- a-Lu2O3 gate dielectric on 4H-SiC: r2SCAN with hybrid band edges (remark: a learned potential made the glass) hole barrier 2.38 eV
- Nb3Ge(110) [Pm-3n]/Lu2WO6(001) [P2/c]: r2SCAN+rVV10 (remark: this method failed a lab check: work of separation) work of separation 3.18 J/m²
- IrGe4(0001) [P3121]/V2O5(001) [P21/m]: r2SCAN+rVV10 shortest distance across 1.84 Å, interface dipole -2.68 eV
- I4mm Pb2ZrTiO6(110) [perovskite (100)] on I-42d AgAlS2(101): r2SCAN+rVV10 work of separation 1.37 J/m², shortest distance across 1.74 Å, interface dipole -2.10 eV